β-ZrF₄(100) decorated with a single ZrF₄ unit, ligand transfer F* + SiCl4 → Cl* + SiFCl3, which hands Cl to the added Zr atom (originally bonded to 6 F; already with 2 Cl in place of as many F), A = 1.54 nm² per surface cell / ωB97M-V//r2SCAN+rVV10 (remark: not checked against measurements; the product has a lower form) / energy of reaction between the separated reactants and the separated products: 0.48 eV / product desorption energy: 0.61 eV
SiH₃SiH₂_ad → SiH₃_ad + SiH₂_ad on NiSi(010) (Ni/Si-term., b < a < c) / rev-vdW-DF2 (remark: further bonds break past the saddle) / breaking Si–Si bond length in the transition state: 3.32 Å / modulus of the imaginary harmonic frequency of the transition structure on a rigid slab: 113 1/cm / net charge on the adsorbate at the saddle point (Bader partitioning): -0.19 e / ZPE correction to Ea,fwd: -0.02 eV
amorphous indium gallium zinc oxide with an atomic ratio of In:Ga:Zn = 3:2:1, O atom (bonded to 1 In and 2 Ga; 2.66 Å from the defect) at an O vacancy holding one H (charge +1; as H on metal; the missing O was bonded to 1 In, 1 Ga and 2 Zn; nearest metals In at 2.0 Å, Zn at 2.1 Å, Zn at 2.3 Å, Ga at 2.5 Å and In at 3.6 Å) / r2SCAN (remark: not checked against measurements; a learned potential made the glass; includes a lasting rearrangement of the glass; without the cell's charged background, about 0.2 eV higher per unit of positive charge; with the core hole its sign may differ) / O 1s binding energy shift without final-state effects, relative to the O average in the defect-free film: 0.38 eV / O 1s binding energy shift without final-state effects, relative to the same atom in the absence of the defect: 0.32 eV
antipolar o-ZrO₂ (Pbca) with 3.12% Zn cation substitution compensated by 1.56% vacancies on the O sublattice, polar-phase (111) in-plane lattice, ε∥ = +2%, this phase in its lowest-energy epitaxial orientation, single quasirandom Zr₃₁ZnO₆₃ supercell / PBEsol (remark: not checked against measurements) / calculated band gap (counting any defect levels): 3.46 eV
reaction Pt(CH3)2(cod)* + O* → Pt(CH2)(CH3)(cod)* + OH* on Pt(111), cod: 1,5-cyclooctadiene / RPBE//rev-vdW-DF2 (remark: this method puts whole depositions too far uphill; an adsorbate's ring lies on the surface, and has nearly left its metal) / ΔE_rxn (species adsorbed separately): 0.01 eV
hydroxylated α-phase Al₂O₃(0001) at 15.3 bridging OH per nm², reaction O-H* + BMe3 → O-BMe2* + CH4 (first ligand exchange), lateral cell size 1.37 nm² / r2SCAN+rVV10 / new B-O bond length in the product: 1.36 Å
amorphous indium gallium zinc oxide with an atomic ratio of In:Ga:Zn = 5:1:6, O atom (bonded to 2 In and 2 Zn; 3.40 Å from the defect) at an O vacancy (charge +2; the missing O was bonded to 1 In and 3 Zn; nearest metals Zn at 2.2 Å, In at 2.3 Å, Zn at 2.3 Å, Zn at 2.9 Å and Zn at 3.7 Å) / LAK on r2SCAN geometries (remark: such values missed their lab check; a learned potential made the glass; includes a lasting rearrangement of the glass) / C_Q(¹⁷O): 2.28 MHz
cubic Al in No. 225, Ti randomly substituted for Al, 12.0 for every 100 atomic sites of the perfect crystal / r2SCAN on PBEsol geometries / Fermi-level DOS per atom: 0.47 states/(eV atom)
reaction in water with NH₃ and Hf(OH)₃(OHf(OH)₃) as reactants and Hf(OH)₃(NH₂) and Hf(OH)₄ as products, un-ionized molecules at 1 M in pure water, without explicit solvation / LC-ωPBE-D3(BJ)/SMD//B3LYP-D4 (remark: checked against only a few measurements) / reaction free energy at 25 °C: 76.0 kJ/mol
P6₃mc phase of ZnO with 1.39% of its zinc atoms replaced by lanthanum (5.9×10²⁰ cm⁻³), neutral dopants arranged periodically, fixed undoped r2SCAN cell, without spin-orbit interaction / r2SCAN (remark: not checked against measurements) / height of the Fermi level above the conduction band bottom in the undoped crystal with the same free-electron density and a uniform neutralising background: 0.872 eV
B occupying Si sites at the coincidence-lattice interface of tetragonal WSi₂(110) against N-terminated TiN(111), 1 solute per 0.71 nm², 4:9 surface unit cell match, twist angle 0.2°, TiN strain 1.2% and 0.4% / RPBE (remark: the same calculation in r2SCAN missed its lab check; an idealized interface, with no sites tried inside the TiN; the fracture surfaces are metastable) / solute-induced change in the work of separation per solute atom in the Rice-Wang model, solute on the TiN side after fracture (negative = embrittling): -0.37 eV
thermal ALD of Rh on Rh(111) from Rh(EtCp)(CO)2, then chd, doses: 10 Pa for 2 s then 100 Pa for 10 s, with 5 s purges, chd: 1,3-cyclohexadiene / a mean-field microkinetic model on optB88-vdW//rev-vdW-DF2 (worse than guessing on published processes) (remark: this model missed its lab check; the model has no sink for the precursor's carbon, so any that stays limits growth; self-limited growth, with solid C favoured) / net Rh GPC at 400 °C: 3.2 atoms/nm²
homogeneous gas reaction YCl₃ + SiF₂ → Y(SiClF₂)Cl₂ (bond insertion) / ωB97M-V//ωB97X-D3(BJ) / quantum tunnelling correction factor at 100 °C from the Eckart model for the highest transition state: 1 / quantum tunnelling correction factor at 200 °C from the Eckart model for the highest transition state: 1 / quantum tunnelling correction factor at 300 °C from the Eckart model for the highest transition state: 1 / quantum tunnelling correction factor at 400 °C from the Eckart model for the highest transition state: 1
amorphous In-Ga-O with In:Ga = 1:5, O vacancy holding one H (charge 0; as H on metal; the missing O was bonded to 3 Ga; nearest metals Ga at 2.1 Å, Ga at 2.3 Å, Ga at 2.5 Å, Ga at 3.2 Å and In at 3.4 Å) / r2SCAN (remark: not checked against measurements; a learned potential made the glass; this form is never the stable one in HSE06) / square root of the second central moment of the full EPR spectrum due to In, Ga and H hyperfine interactions: 107.5 mT / standard deviation of the full EPR spectrum due to In, Ga and H hyperfine splittings excluding the largest-contributing nucleus: 14.5 mT / spin delocalization (participation ratio, fraction of the ~180-atom cell): 0.031
BAs in F-43m, In on B's site at the As core of the 30° Shockley partial, Burgers vector 1/6⟨112⟩, line along ⟨110⟩, glide plane (111), core structure: glide set, with its core atoms paired along the line, one defect per 13.5 Å of line / dielectric-dependent r2SCAN hybrid on r2SCAN geometries (remark: the same calculation in r2SCAN missed its lab check in Si) / defect–dislocation interaction energy at defect charge q = 0, with attraction counted as positive: 1.29 eV
Cu_2 cluster on the bare TiSi₂(001) surface of the C54 phase, lowest-energy configuration found, surface reaction allowed / RPBE (remark: the same calculation in r2SCAN+rVV10 missed its lab check; may include a change of the surface itself; it reacts with the surface, and a lower structure may well be missing; the thin slab distorts; the surface is metastable, as it has a lower form) / energy released per atom when isolated adatoms aggregate into the cluster (positive if exothermic): -0.12 eV
bare W(110), C atom (in C5H4; bonded to H and 2 C, and to W of the surface; one of 2 alike) of the adsorbed product of the step C5H5* → C5H4* + H* (earlier: Cp is adsorbed alone), coverage 0.88 per nm² / r2SCAN on r2SCAN+rVV10 geometries (remark: the product may have lower forms) / ground-state q_Bader(C): -0.17 e / q_Bader(C) with the core hole (hole charge included): -1.28 e / adsorbate's uptake of Bader electrons in response to core ionisation (overstates the charge transfer): 0.77
rhombohedral ZnInGaO₄ in No. 160, point defect Fᵢ, ordered host, 1×10²⁰ defects per cm³ in charge state -1, excluding free-carrier scattering / HSE06 (partly with r2SCAN force constants) + T-matrix and Boltzmann transport (remark: the same calculation in r2SCAN missed its lab check on dopants that give free carriers; the defect's scattering is probably a little low; the real, disordered material conducts heat much less well) / mode-averaged phonon-defect scattering rate at ν = 1 THz: 0.47 ns⁻¹ / mode-averaged phonon-defect scattering rate at ν = 1.5 THz: 2.9 ns⁻¹
W monomer on Ta(110) with a quarter of the first-layer atoms replaced by Zn / transition-state theory on r2SCAN+rVV10 (remark: not checked against measurements; the added element's arrangement is assumed; the prefactor is assumed, and may be tenfold off) / exchange rate per path with a surface atom at 25 °C: 2e-06 s⁻¹ / exchange rate per path with a surface atom at 100 °C: 0.0093 s⁻¹ / exchange rate per path with a surface atom at 250 °C: 140 s⁻¹ / exchange rate per path with a surface atom at 400 °C: 29000 s⁻¹
amorphous indium gallium zinc oxide with an atomic ratio of In:Ga:Zn = 3:1:1, Ga atom (bonded to 4 O at 1.82 to 1.87 Å), quenched, defect-free, sample ID 6 / HSE06 on r2SCAN geometries (remark: such values missed their lab check; a learned potential made the glass) / gallium-71 quadrupolar coupling C_Q: 16.6 MHz
V_O with SH added, near the amorphous Al₂O₃/amorphous InGaZnO₄ interface, within non-crystalline Al₂O₃, 0.6 Å from interface no. 1 / HISS (remark: one site in one model; a lower structure may be missing; the passivant doesn't stay bonded at the defect; includes a wider rearrangement of the stack; its depth differs with its charge; not checked against measurements) / Eb(SH) (free-radical reference, EF at mid-gap of a-InGaZnO₄, positive if bound): 0.42 eV
H-terminated Si(110) (one H per surface Si atom), etch step F(g) → F (on the site's neighbour Si), with the surface's Si-Si (the named bond) parted (the first reaction of F• near the Si-Si chain bond of (*Si)(*SiH)SiF2; once the site has reacted with 1 HF), 1.25 nm² slab model / RPBE//r2SCAN+rVV10 (remark: not checked against measurements) / E(product) − E(separated reactants): -2.99 eV
otherwise H-covered Si(110), reaction GeH3* → GeH* + H2(g) (elimination from an adsorbed fragment; the group's H leaves with one of its own H atoms) at two bonded surface atoms (Ge-GeH3 and Ge-H), 1.25 nm² cell / transition-state theory on rev-vdW-DF2//r2SCAN+rVV10 (remark: not checked against measurements; a higher saddle may lie on the way; the surface rearranged as it relaxed) / lg(k/s⁻¹) at 400 °C: 2.3 / lg(k/s⁻¹) at 600 °C: 4.8 / lg(k/s⁻¹) at 800 °C: 6.4 / lg(k/s⁻¹) at 1000 °C: 7.5
amorphous In-Ga-Zn oxide (In:Ga:Zn = 1:1:2), O atom (bonded to 2 Ga and 1 Zn; 3.11 Å from the defect) at an O vacancy with one H 3.7 Å away (charge -1; as H on metal; the missing O was bonded to 2 Ga and 1 Zn; the metals nearest to the vacant site are Zn at 1.4 Å, In at 1.9 Å, Zn at 2.3 Å, Ga at 3.0 Å and Zn at 3.3 Å) / LAK on r2SCAN geometries (remark: such values missed their lab check; a learned potential made the glass; metals trap two of the electrons, and in HSE06 such forms are almost never as stable as charge +1) / C_Q(¹⁷O): 5.28 MHz